First-principles data

| Crystal | Space group | Functional | Result |
|---|---|---|---|
| IrAsSe | P213 | DFT (PBEsol) | formation energy -0.5 eV/atom |
| HfRu2P2 | I4/mmm | PET-MAD-S 1.6 (machine-learned potential) | lowest optical phonon at the zone centre (negative if imaginary) 80.09 cm⁻¹ |
| SrAg2GaSn | Imm2 | BEEF-vdW | density of states within about 0.2 eV of the Fermi level 0.500 states/eV per atom |
| Cs3SO4Cl | P-43m | DFT (PBEsol) | volume 27 Å³/atom |